First-principles data

La<sub>3</sub>Pt<sub>7</sub>Pd<sub>2</sub> in R-3m / HSE06 / E<sub>f</sub>: -1.1 eV per atom
FeAu<sub>2</sub>Ga in Fm-3m / LDA (remark: not the ground state) / E<sub>f</sub>: 0.1 eV per atom
CdNi<sub>2</sub> in Pnma / HSE06 (remark: doubtful: the cell isn't fully relaxed) / E<sub>f</sub>: 0.0 eV per atom
Sc<sub>6</sub>AsS<sub>4</sub> in Cmcm / BEEF-vdW (remark: doubtful: it includes the strain energy of another functional's geometry) / E<sub>f</sub>: -1.6 eV per atom